- Si at the Σ13(431)[-111] symmetric tilt GB in bcc W, sitting substitutionally on W positions, solute excess counted as 0.98 solute atoms per nm²: DFT (r2SCAN) minimum Si–W separation 2.49 Å, Bader charge on the silicon solute -0.57 e, grain boundary expansion relative to the clean boundary, measured along the boundary normal -0.05 Å